Calculated properties

PBEsol predicts that the (010) face of BaAg2SnSe4 in I222 (11.1 Å slab) has a conduction band minimum below the vacuum level of 4.17 eV.
HSE06 predicts that a two-dimensional structure of rhombohedral Sb2Se3 (3L) has a conduction band minimum below the vacuum level of 4.90 eV. In experiments on Sb2Se3 (Pnma), the electron affinity is 4.15 eV.
PBEsol predicts that the (100) face of KLiZnS2 in I-4m2 (7.8 Å slab) has a conduction band minimum below the vacuum level of 2.79 eV.
TPSS predicts that the (11-20) face of LiBiO3 in R-3c (10.9 Å slab) has a conduction band minimum below the vacuum level of 7.21 eV.
optB86b-vdW gives a two-dimensional structure of GaS a conduction band minimum below the vacuum level of 4.12 eV.
LDA predicts that the (110) face of clausthalite (PbSe) (13.1 Å slab) has a conduction band minimum below the vacuum level of 4.14 eV. In experiments on PbSe (Fm-3m), the electron affinity is 4.2 eV.
PBE predicts that the (11-20) face of KCaCO3F in P-6m2 (12.9 Å slab) has a conduction band minimum below the vacuum level of 1.78 eV.
PBE+D3 predicts that a two-dimensional structure of AlBN2 has a conduction band minimum below the vacuum level of 1.65 eV.
r2SCAN gives the (11-20) face of Al2CS in R3m (6.9 Å slab) a conduction band minimum below the vacuum level of 3.59 eV.
PBEsol gives the (110) face of diamond (C) (d_slab = 10.1 Å, hydrogen termination) a conduction band minimum below the vacuum level of 0.95 eV.
PBEsol predicts that the (010) face of ZnGeN2 in P21/c (15.9 Å slab) has a conduction band minimum below the vacuum level of 4.35 eV.
PBEsol gives the (100) surface of BaH2 in Pnma (6.6 Å film) a conduction band minimum below the vacuum level of 2.06 eV.